Task: estimate the r2SCAN+U result for triclinic Co2Fe3P6TeO24 (P1).
Answer: K/μ 2.27, compressional wave velocity 7.09 km/s, transverse sound velocity 3.74 km/s, Debye sound velocity vD 4.18 km/s, characteristic Debye temperature Θ 540 K and glass limit of κ_lat 1.5 W/mK